DFT results

With LAK on r²SCAN geometries, we obtain for a Zn atom (neighbours O at 1.91, 1.91 and 2.06 Å; nearest metal Ga at 3.05 Å; 2.19 Å from the defect) at an O vacancy (charge +2; the missing O was bonded to 1 In and 3 Zn; nearest metals Zn at 2.2 Å, In at 2.2 Å, Zn at 2.4 Å, Zn at 2.5 Å and Zn at 3.3 Å) in InGaZnO4 with an amorphous structure (remark: such values missed their lab check; a learned potential made the glass) a ⁶⁷Zn NMR quadrupolar coupling parameter C_Q of 39.6 MHz and a η_Q of 0.77.